Q: What does r2SCAN meta-GGA give for SnPbSi6 (space group P-42m)?
A: The bulk modulus is 74 GPa.

Q: What does MACE-MPA-0 (machine-learned potential) give for Ag1 Hf1 Ti1 (space group P4/nmm, No. 129)?
A: The bulk modulus is 110 GPa.

Task: estimate the MACE-MPA-0 (machine-learned potential) result for Al1 Ti1 Y1 (space group P4/nmm, No. 129).
Answer: bulk modulus 64 GPa

Task: estimate the GGA-PBEsol result for ordered AlP₀.₈Sb₀.₂ (space group R3m, No. 160).
Answer: bulk modulus 76 GPa

Q: What does MACE-MPA-0+D3(BJ) (machine-learned potential) give for Ga2 N6 Sc1 Y3 (space group P3m1, No. 156)?
A: The bulk modulus is 108 GPa.

Q: What does PET-OMAD-S (machine-learned potential) give for I6 K2 La1 Tl1 (space group R3, No. 146)?
A: The bulk modulus is 12 GPa.

Q: What does r2SCAN meta-GGA give for Ge2 Mg1 Pt1 Y1 (space group I4̄m2, No. 119)?
A: The bulk modulus is 107 GPa.

Q: What does PET-OMAD-S+D3(BJ) (machine-learned potential) give for Ag1 As2 Ba2 Li1 (space group P6̄m2, No. 187)?
A: The bulk modulus is 46 GPa.

Q: What does PET-OMat-S (machine-learned potential) give for O1 Sn2 V6 (space group Fm3̄m, No. 225) (remark: doubtful: the cell is unstable against strain in DFT)?
A: The bulk modulus is 101 GPa.

Task: estimate the PET-OMat-S+D3(BJ) (machine-learned potential) result for BaSr3SbBr5 (space group Imm2).
Answer: bulk modulus 24 GPa

Q: What does GGA-PBEsol give for Cu1 Mo1 Ti2 (space group Fm3̄m, No. 225)?
A: The bulk modulus is 169 GPa.

Task: estimate the HSE06 hybrid DFT result for C2 Ga1 Ni1 W4 (space group P6̄m2, No. 187).
Answer: bulk modulus 256 GPa

Task: estimate the MACE-MPA-0 (machine-learned potential) result for Cu1 Hf1 Zn4 (space group P6/mmm, No. 191).
Answer: bulk modulus 104 GPa

Task: estimate the PET-OMat-S (machine-learned potential) result for Cu2 Ni2 Pd1 Sc1 (space group Imm2, No. 44).
Answer: bulk modulus 148 GPa

Task: estimate the PET-OMat-S (machine-learned potential) result for Hf1 N4 Nb1 Ta2 (space group Pmm2, No. 25).
Answer: bulk modulus 307 GPa

Q: What does GGA-PBEsol give for Ni4 Pd1 Sc1 (space group F4̄3m, No. 216)?
A: The bulk modulus is 189 GPa.

Q: What does PET-OMat-S (machine-learned potential) give for Cu2Ge3O8 (space group C2/m) (remark: not the ground state)?
A: The bulk modulus is 132 GPa.

Task: estimate the GGA-PBEsol result for B1 In3 N1 P3 (space group Cm, No. 8).
Answer: bulk modulus 79 GPa

Task: estimate the MACE-MPA-0 (machine-learned potential) result for Cu1 Ge1 Zr2 (space group P4/mmm, No. 123).
Answer: bulk modulus 106 GPa

Q: What does GGA-PBEsol give for Mg3 Pd4 Y1 (space group P4/mmm, No. 123)?
A: The bulk modulus is 101 GPa.

Task: estimate the HSE06 hybrid DFT result for Co1 Ir1 Si2 Y1 (space group I4̄m2, No. 119).
Answer: bulk modulus 174 GPa

Q: What does PET-OMat-S (machine-learned potential) give for Ag4 Ti1 Y1 (space group Cmmm, No. 65)?
A: The bulk modulus is 83 GPa.

Q: What does MACE-MPA-0 (machine-learned potential) give for Ba2 In1 Si1 Zn2 (space group P6̄m2, No. 187)?
A: The bulk modulus is 33 GPa.

Q: What does HSE12 give for Ru1 Zr2 (space group P3̄m1, No. 164)?
A: The bulk modulus is 151 GPa.

Q: What does PET-MAD-S 1.6 (machine-learned potential) give for ordered Sn₀.₃₇₅Si₀.₆₂₅ (space group R3m, No. 160)?
A: The bulk modulus is 63 GPa.

Q: What does GGA-PBEsol give for Cd1 Ga1 Sb1 Te1 (space group R3m, No. 160)?
A: The bulk modulus is 46 GPa.

Q: What does PET-OMAD-S (machine-learned potential) give for stannite Cu2ZnGeSe4 (space group I-42m)?
A: The bulk modulus is 67 GPa.

Q: What does GGA-PBEsol give for Cs4 K1 Rb3 Te4 (space group P4̄3m, No. 215)?
A: The bulk modulus is 12 GPa.

Q: What does GGA-PBEsol give for Cl6 In1 Li1 Na2 (space group R3, No. 146)?
A: The bulk modulus is 15 GPa.

Q: What does GGA-PBEsol give for Au3 S1 Se3 Ta1 (space group R3m, No. 160)?
A: The bulk modulus is 37 GPa.

Q: What does PET-OMat-S (machine-learned potential) give for ordered Ga₀.₂In₀.₈As (space group Imm2, No. 44)?
A: The bulk modulus is 50 GPa.

Task: estimate the GGA-PBEsol result for Al5N2P3 (space group R3m).
Answer: bulk modulus 107 GPa